First-principles data

According to DFT-PBE, a Si_N center (site 2 of 3) in Sc3InN4 (space group P4/mmm) ((001)-oriented, in-plane biaxial strain of -2.4%, 1 of 16 sites doped) (remark: doubtful: the moment doesn't fit the electron count, so bands are partly filled on this k-mesh) has a total spin magnetic moment of the cell of 0.525 μ_B and a largest local spin magnetic moment μ_spin of 0.092 μ_B. According to DFT (LDA), an I_Se center (site 1 of 3) in InGa3Se3S (space group P3m1) (1-in-12 replacement) (remark: doubtful: the moment doesn't fit the electron count, so bands are partly filled on this k-mesh) has a total spin magnetic moment of the cell of 0.556 μ_B and a largest local spin magnetic moment μ_spin of 0.038 μ_B.